Computed values

Al3NPAs (space group P3m1), at 16 GPa by PBEsol => lowest optical phonon at the zone centre (negative if imaginary) 33.22 cm⁻¹
Mg₄P₆As₁₂S (space group I4̄3m, No. 217) by MACE-MPA-0 (machine-learned potential) => volume 26.1 Å³/atom
SrAg2Se2 (space group P-3m1) by HISS+SOC => computed smallest direct gap 1.758 eV, hole mass (harmonic mean over directions) 0.327 m_e, shear modulus (Hill average) 22.56 GPa, Young's modulus (Hill average) 59.07 GPa, elastic constant C11 86.72 GPa, elastic constant C12 35.56 GPa
MgAg₂SiTe₄ (space group I4̄, No. 82) by r²SCAN => volume 31.3 Å³/atom
CaCuAg (space group Imma, No. 74) by HSE06 => density of states within about 0.2 eV of the Fermi level 0.440 states/eV per atom
BaTeF₆ (space group Fm3̄m, No. 225) by r²SCAN => formation energy -2.91 eV/atom
Li₂BaTiO₄ (space group I4̄2m, No. 121) by rigid-ion Morse (force field) (remark: without LO-TO splitting) => highest zone-center phonon 739 cm-1
Be₃Zn₃Te₄Se₂ (space group P1, No. 1) by r²SCAN => mean electronic relative permittivity 6.956, long-wavelength refractive index (mean over directions) 2.638
HfTi₂Al₄ (space group I4/mmm, No. 139) by TM => density of states within about 0.2 eV of the Fermi level 0.711 states/eV per atom
Zr3S2Se4 (space group R3), at 1 GPa by SevenNet-l3i5+D3(BJ) (machine-learned potential) (remark: without LO-TO splitting) => highest zone-center phonon 334 cm-1
NaAg2ScCl6 (space group R-3), -2% uniaxial strain along [1-100] by r²SCAN => lattice constant c 17.84 Å, density 3.463 g/cm³, mean distance to the nearest neighbour 2.545 Å, shortest distance from Sc to its first shell of neighbours 2.493 Å, longest distance from Sc to its first shell of neighbours 2.499 Å, mean transverse strain 0.705 %
Ga₂PN (space group P4/mmm, No. 123) by PET-OMAD-S (machine-learned potential) => lowest optical phonon at the zone centre (negative if imaginary) -239.6 cm⁻¹